Calculated properties

Ni<sub>5</sub>Pt<sub>4</sub>Fe<sub>3</sub> [Pmmm] by DFT (PBEsol) → formation energy -0.16 eV/atom
CsI, (110) film, about 11 Å thick, with Rb for the outermost Cs by DFT-LDA → electron affinity 2.37 eV
ordered ScAl<sub>0.5</sub>Ga<sub>1.5</sub> [R-3m] by PET-OMAD-S (machine-learned potential) → formation energy -0.55 eV/atom
ordered In<sub>0.75</sub>Al<sub>0.25</sub>N [Pm] by PW91 → theoretical band gap 0.44 eV
InAlO3 [Cm], neutral In-on-Al antisite (6-fold site), 30-atom cell by revPBE+D3(BJ) → theoretical widest gap near the Fermi level 2.100 eV, theoretical gap between filled and empty levels 2.100 eV
NaSi<sub>2</sub> [P4<sub>1</sub>32] by rSCAN (remark: doubtful: it includes the strain energy of another functional's geometry) → formation energy 0.10 eV/atom
delafossite YCuO2 [R-3m], (11-20) surface, 5.3 Å film by DFT (PBEsol) → electron affinity 1.86 eV
InTlSe<sub>2</sub>(101) slab [I4/mcm], 7.6 Å thick film by hybrid DFT (HSE06) → theoretical band gap 1.82 eV [lab value: bulk InTlSe2 (I4/mcm): band gap 1.21 eV (single crystal, indirect)]